Y3Ag4Al2 in C2/m | r2SCAN meta-GGA | interband ε2 (0.5 eV): 73 | interband ε2 (0.75 eV): 55 | interband ε2 (1 eV): 39 | interband ε2 (1.25 eV): 29 | interband ε2 (1.5 eV): 19 | interband ε2 (2 eV): 10